Computed values

Task: estimate the PBEsol ΔSCF on r²SCAN+rVV10 geometries result for a surface Ru atom (bonded to 9 Ru, and to O and C of the adsorbate; level with the adsorbate-free surface's top heavy atom) beside reacted CoCp(CO)2 (split into C6H5CoO (on Ru) and CO (on Ru)) on bare Ru(0001) surface (θ = 0.99 nm⁻²) (remark: its lab check passed, but had no case like this; other products may be lower).
Answer: E$_B$(Ru 3d5/2) (E$_F$ = 0, calibrated to one experimental line) 279.91 eV and Ru 3d5/2 binding energy shift relative to the substrate peak -0.08 eV

Q: What does a mean-field microkinetic model on r²SCAN+rVV10//rev-vdW-DF2 (worse than guessing on published processes) give for thermal atomic layer deposition of Mo on Mo(110) from MoO$_2$Br$_2$ and (CH$_3$)$_3$CNH$_2$, with MoO$_2$Br$_2$ dosed first (doses: 10 Pa for 2 s then 100 Pa for 10 s, with 5 s purges) (remark: this model missed its lab check; saturation is unsure, as dense layers rebuild the surface; no growth of Mo; that may be false, as this functional puts deposition too far uphill)?
A: The net Mo deposition per ALD cycle at 200 °C is 0.00 atoms/nm² and the net Mo deposition per ALD cycle at 300 °C is 0.00 atoms/nm².

Task: estimate the r²SCAN on r²SCAN+rVV10 geometries result for 2H-WSe$_2$ (space group P63/mmc) with Ta replacing 2% of the W atoms (3.2×10²⁰ cm⁻³) (bulk layered structure, periodically repeated neutral impurities, r2SCAN+rVV10 lattice of the pure host, spin-orbit coupling not included) (remark: not checked against measurements).
Answer: shift of the valence band maximum on doping, referenced to the host atomic cores 0.042 eV, fraction of spectral weight preserved at the valence band edge 97 %, Ta share of the VB edge 2.5 %, energy shift of the bottom of the conduction band on doping, with the cores of the host atoms lined up 0.018 eV, fraction of spectral weight preserved at the conduction band edge 99 % and percentage contribution of tantalum to the conduction band minimum (CBM) 0.4 %

Q: What does HSE06-D3(BJ)//r²SCAN+rVV10 give for the etch step (*Si)(*SiH)2SiH + CF3(g) → (*Si)(*SiH)2Si• + CHF3(g) (CF3• taking H) on Si(110), with one H on each top Si atom (1.25 nm² cell) (remark: its k-points omit Γ, so the gap may be too wide)?
A: The E$_{LUMO}$ of the reacted slab (E$_{vac}$ = 0, any gas product removed) is -3.71 eV.

Q: What does PBEsol ΔSCF on r²SCAN+rVV10 geometries give for a C atom (bonded to 3 H and C; C-C 1.51 Å) of intact adsorbed acetylacetone (enol) on bare Rh(111) (coverage 1.01 per nm²) (remark: its lab check passed, but had no case like this)?
A: The E$_B$(C 1s) (E$_F$ = 0, calibrated to one experimental line) is 284.21 eV.

Task: estimate the ωB97M-V//ωB97X-D3(BJ) result for the gas-phase dissociation P(SiH3)2⁺ (rearranged) → P(SiH3)⁺ (rearranged) + SiH3 (remark: not checked against measurements).
Answer: dissociation energy at 0 K 3.52 eV

Task: estimate the ωB97M-V//ωB97X-D3(BJ) result for gaseous AsH2 (name: arsenic dihydride).
Answer: ionization energy (adiabatic) 9.31 eV

Task: estimate the B2GP-PLYP-D3(BJ)//ωB97X-D3(BJ) result for gaseous WO2I2 (name: diiododioxotungsten) (remark: not checked against measurements).
Answer: ionization energy without geometry relaxation 9.99 eV, ionization energy (adiabatic) 10.07 eV and adiabatic electron affinity (EA_a) 2.23 eV